{"formula": "PdAgZnIn", "sg": "F-43m, No. 216", "xc": "HSE06", "calculated band gap [eV]": 0.00}
{"formula": "CdCu2SnTe3Se", "sg": "Cm, No. 8", "xc": "r2SCAN", "avg. NN distance at the Cd site (4 neighbors) [angstrom]": 2.796}